First-principles data

With rev-vdW-DF2, we obtain for the reaction H2O2* → OOH* + H* on Rh(111) precovered with 3.0 PF3 per nm² (1.01 nm² cell) (remark: not checked against measurements; an adsorbed state may be short-lived) a reaction energy with each species adsorbed separately of -0.23 eV. With HSE06 on r2SCAN geometries, we obtain for an H atom (neighbours Ga at 1.66 Å (which has 3 O), Ga at 1.79 Å (3 O); nearest O at 2.52 and 2.67 Å) at an O vacancy holding one H (charge 0; as H on metal; the missing O was bonded to 3 Ga; nearest metals Ga at 1.7 Å, Ga at 2.0 Å, Ga at 2.0 Å, Zn at 3.5 Å and Ga at 3.5 Å) in amorphous oxide of Ga and Zn in the atomic ratio 2:1 (remark: not checked against measurements; a learned potential made the glass; this form is never the stable one in HSE06) a Fermi contact term of the ¹H hyperfine interaction of 130 MHz, a ¹H HFCC (smallest-magnitude principal component) of 118 MHz, a principal ¹H hyperfine coupling constant of intermediate magnitude of 120 MHz and a ¹H hyperfine interaction along the principal axis of strongest coupling of 153 MHz. With rev-vdW-DF2, we obtain for an individual Mn atom on an uncovered RuAl(110) substrate a nearest-neighbour distance to Ru at the preferred adsorption site of 2.40 angstrom, an adatom z coordinate at its ground-state site, with the clean surface's topmost atom at z = 0 of 1.87 angstrom, a Bader charge at the preferred adsorption site of 0.33 e and an abs(ms) of the adatom from Hirshfeld partitioning, lowest-energy adsorption site of 3.98 μB. With rev-vdW-DF2 on r2SCAN+rVV10 geometries, we obtain for one triplet O2 molecule in amorphous MgAl2O4 (at one cell's bottleneck, in a ring of 4 Al, 1 Mg and 5 O atoms, centred 1.93 Å from the nearest atom of the undisturbed glass, closest contact O to Al 2.22 Å) (remark: not checked against measurements; a learned potential made the glass; bonds of the glass change; the search can miss sites where the gas takes an electron or reacts; for the intact gas, which may also react with the glass; the gas is partly an ion, which semilocal DFT favours; some of the gas's spin passes to the glass; one of the path's saddles is unconfirmed, so the barrier may be too low; a lower path may be missing) a permeation activation energy EP (maximum along the most favorable pathway through the glass, measured from the free gas) of 4.58 eV and a migration energy Em (deepest site to the peak of the lowest-barrier path across the glass) of 3.36 eV. Calculations on AlH(CH3)2* → AlH(CH3)* + CH3* on Al/Sc-terminated Al3Sc(111) with 10.3 Sc/nm² preadsorbed (in-plane cell area 1.16 nm²) with RPBE//rev-vdW-DF2 (remark: the program warned about an electronic state; it may split as it lands; further bonds break past the saddle) yield an energy barrier for the surface reaction from the adsorbed initial state of 0.39 eV. With transition-state theory on RPBE with r2SCAN+rVV10's prefactor, we obtain for Cr/Ag(111) (single adatom, B step, triangular microfacet) (remark: the same calculation in r2SCAN+rVV10 missed its lab check on barriers; only a scale, as the barrier is under 3 kT) a Γ_hop per path on the terrace at 25 °C of 5.3e+11 s⁻¹, a Γ_hop per path on the terrace at 100 °C of 6.5e+11 s⁻¹, a Γ_hop per path on the terrace at 250 °C of 8.4e+11 s⁻¹ and a Γ_hop per path on the terrace at 400 °C of 9.6e+11 s⁻¹. Calculations on a Hf atom (bonded to 8 O at 2.04 to 2.34 Å; 3.2 Å from the defect's centre; 2.0 Å into the amorphous HfO2 from the interface) at interstitial O (charge 0; 3.4 Å into the amorphous HfO2 from the interface) in a stack of amorphous HfO2/amorphous SiO2 heterostructure with HSE06 ΔSCF (remark: atoms' shifts narrowly missed their lab check; one small model of the interface; the frozen core made Hf's shifts 21% too large in test molecules) yield a Hf 4f chemical shift from the average binding energy in the bulk-like region of the amorphous HfO2 in the absence of the defect of 0.22 eV. Calculations on vacancy-compensated Mg-doped Pca2₁ HfO2, Mg on 3.12% of cation sites and vacancies on 1.56% of O sites ((001)-oriented film at +2% epitaxial strain, biaxial, one Hf31MgO63 special quasirandom structure, uniform switching in which polar layers become spacers and vice versa) with r2SCAN+rVV10 yield an average displacement of the anions with respect to the cations of 0.509 angstrom and an average dynamical charge per anion along the switching path of -1.87 e. With rev-vdW-DF2, we obtain for the band of the S-H stretch of hydrogen-bonded SH2 bonded to Zn (the lower in wavenumber of 2 such; one mode per cell) at the reacting site after the step S-H* + SiMe3(NMe2) → S-SiMe3* + HNMe2 on zinc-blende ZnS(110) slab bearing two intact H2S, one SH and one H for every three surface Zn atoms (in-plane cell area of 1.2 nm²) (remark: the product may have lower forms) an average bond length for the stretching mode of 1.430 angstrom. With HISS, we obtain for an Al vacancy near the interface of SiO2 deposited on the polar faces of Al0.25Ga0.75N (d = 3.9 Å from interface 2 into Al0.25Ga0.75N, (000-1) N-face of Al0.25Ga0.75N abutting SiO2, NN: 4 N) (remark: one site in one model; the defect moves or rebonds away from this site; not converged with the cell's size; a broken-symmetry spin state; the same calculation in HSE06 missed its lab check) an effective Hubbard correlation energy U of the defect at charge +2 of -0.57 eV and an effective Hubbard correlation energy U of the defect at charge +1 of 0.31 eV. With r²SCAN, we obtain for an O atom (of a hydroxyl; neighbours In at 2.12 Å (which has 6 O), In at 2.12 Å (6 O); H at 0.966 Å; 0.97 Å from the defect) at interstitial H (charge +1; as a hydroxyl; nearest metals In at 2.5 Å, In at 2.5 Å, Ga at 2.5 Å, Ga at 2.5 Å and In at 2.9 Å) in amorphous 2:1:1 indium-gallium-zinc oxide (remark: such values missed their lab check; a learned potential made the glass) a ¹⁷O quadrupole coupling constant (C_Q) of -6.38 MHz and an electric-field-gradient (EFG) asymmetry η of 0.13. Calculations on the Si-Al pair (Si_Hf–Al_Hf) in ZrHfO4 (space group Pc, monoclinic) (polar orthorhombic phase, Hf and Zr in alternate (001) planes, charge 0, spin 1/2, about C1 symmetry, nucleus: Si with 4 O at 1.67 to 1.70 Å, part of the defect, 2.86 Å from the atom with the most spin) with DD-PBE0 on HSE06 geometries (remark: a lower, rearranged state exists; the isotropic part lacks core polarization) yield a ²⁹Si a_iso of 1.37 MHz and an axial component b of the ²⁹Si hyperfine tensor (A∥ = a + 2b) of -0.41 MHz. With harmonic transition-state theory on optB88-vdW//rev-vdW-DF2, we obtain for the reaction AlF3* → AlF2* + F* on Al-terminated Al3Ta(110) precovered with 8.6 C per nm² (1.4 nm² cell) (remark: the same calculation in rev-vdW-DF2 missed its lab check on clean surfaces' barriers; the layer has a lower arrangement that the search missed; the surface itself rearranges; counts from the reactant's rearranged layer; the top may be too high, as its layer is in a higher form than the reactant's; may include a further rebuilding of the surface; any barrier to entering the layer is left out) a log10 of the unblocked reaction probability per gas-surface encounter at 300 °C (no blocking by the layer) of 0.0. With ωB97M-V/C-PCM//B3LYP-D4, we obtain for the aqueous reaction SiH3(CH3) + H2O2 → SiH2(OH)(CH3) + H2O (undissociated molecules at 1 mol/L in pure water, no explicit solvent) (remark: checked against only a few measurements) a Gibbs free energy of reaction at 25 °C of -420.6 kJ mol⁻¹. With DD-PBE0 on HSE06 geometries, we obtain for the N-F pair (N_O–F_O) in alpha-Al2O3 (space group R-3c, rhombohedral) (charge +1, spin 1/2, about C1 symmetry, nucleus: O with 4 Al at 1.85 to 2.03 Å, 2.72 Å from the atom with the most spin) an isotropic part of the ¹⁷O hyperfine tensor of -14.2 MHz, a ¹⁷O anisotropic hfi parameter (A∥ − a)/2 of -6.39 MHz, an eQV_zz/h at the ¹⁷O nucleus of 2.35 MHz and a Voronoi spin population of the atom of 0.036 electrons. Calculations on a C atom (bonded to 2 F, and to O and Hf of the surface) of intact adsorbed CF2 on monoclinic HfO2(-111) hydroxylated to 2.3 bridged and 2.3 terminal OH groups/nm² (adsorbate coverage of 0.76 per nm²) with HSE06 ΔSCF on r2SCAN+rVV10 geometries (remark: not checked against measurements; at best metastable, as a reacted form is lower; a bond of the surface opens) yield an EB(C 1s) − EB(C 1s of C bonded to 2 F in gas-phase CF2) of -4.58 eV. With HSE06, we obtain for antisite Ga on the P sublattice (Ga_P) in GaP (charge 0, spin 1, about C3v symmetry, nucleus: Ga with 4 P at 2.35 to 2.36 Å, 6.05 Å from the atom with the most spin, mean of 3 alike) (remark: the ground state is unsure; the isotropic part lacks core polarization) a gallium-69 contact hyperfine constant of 11.4 MHz and a Ga-69 dipolar hyperfine constant A_dip (A∥ = A_iso + 2A_dip) of 1.75 MHz. Calculations on a C atom (in a molecule with no bond to the surface; bonded to 2 C and S) of intact adsorbed PhSH on 1 ML H(fcc)/Ru(0001) (adsorbate coverage of 0.99 per nm²) with r2SCAN on r2SCAN+rVV10 geometries (remark: a charge-transfer final state, so the main line may lie higher) yield a Bader atomic charge q(C) in the core-hole final state, hole charge counted of -1.26 e and an increase in the adsorbate's Bader electron population with the core hole (an overestimate of the charge transfer) of 0.49. Calculations on heavily doped AlAs (F-43m) with 3.12% substitution of As by Te ([Te] = 6.8×10²⁰ cm⁻³) (periodically repeated neutral dopants, lattice constants fixed at the undoped r2SCAN values, no SOC) with HSE06 on r2SCAN geometries (remark: not checked against measurements) yield a ΔEC on doping, lowest sublevel of the split edge of -0.194 eV, a spectral weight of the lowest CBM-derived level of 33 %, an E(2nd-lowest split CBM level, doped) − E_CBM(undoped) of -0.010 eV and a spectral weight of the first excited sublevel of the split conduction band minimum (CBM) of 67 %. Calculations on Ti substituting for Cu at the Σ5 (310)[001] symmetric tilt grain boundary in θ-CuAl2 (1.1 solute atoms per nm²) with r²SCAN (remark: not checked against measurements; may include another fault beside the boundary; a lower, rearranged form isn't counted) yield an E_seg at the most stable site vs. the same site type in bulk CuAl2 (negative if bound) of -0.47 eV. Calculations on interstitial molecular O2 in amorphous In-Ga-Zn-O with In:Ga:Zn of 5:1:3 with DD-PBE0 (remark: a learned potential made the glass; not checked against measurements, and a related check on crystals missed) yield a void-adjacent-site standard deviation of the effective U of 0.32 eV. Calculations on a Zn atom (bonded to 4 O; 2.49 Å from the defect) at interstitial H (charge +1; as a hydroxyl; nearest metals Zn at 2.4 Å, Zn at 2.4 Å, Zn at 2.5 Å, Zn at 2.5 Å and In at 3.0 Å) in amorphous In-Zn oxide (In:Zn = 1:3) with r²SCAN (remark: such values missed their lab check; a learned potential made the glass; includes a lasting rearrangement of the glass) yield a zinc-67 quadrupolar coupling C_Q of -17.9 MHz and an electric-field-gradient (EFG) asymmetry η of 0.77. With LDA, we obtain for sphalerite-structure GaN:(Mg,Ta) with 4.17 at.% Mg and 2.08 at.% Ta relative to all cations (stress-free, Ga45Mg2TaN48 SQS supercell, one configuration) (remark: not checked against measurements) a lattice parameter a of 4.473 angstrom. Calculations on the reaction O-H* + O-TiI3* → (O)2TiI2* + HI (later ligand exchange; following O-H* + TiI4 → O-TiI3* + HI; the grafted Ti is bonded to one O and one OH of the surface) on amorphous SiO2 with 4.1 OH per nm² (1.45 nm² cell) with rev-vdW-DF2//r2SCAN+rVV10 (remark: not checked against measurements; one patch of a glass that a learned potential made) yield an energy change of reaction, final state = separated products of 0.31 eV, an energy change of reaction up to the adsorbed products of 0.07 eV and a desorption energy of the gaseous product of 0.24 eV.